DFT results

Crystal	Case	Method	Remark	¹⁷O quadrupole coupling constant (C_Q) [MHz]
low-density amorphous InGaZnO4 (4.75 g/cm³)	O atom (bonded to 2 Ga and 1 Zn; 2.64 Å from the defect) at an O vacancy (charge +2; the missing O was bonded to 1 In, 1 Ga and 1 Zn; nearest metals Zn at 1.9 Å, In at 2.2 Å, Ga at 2.5 Å, Ga at 3.2 Å and Ga at 3.3 Å)	LAK on r2SCAN geometries	such values missed their lab check; a learned potential made the glass	5.04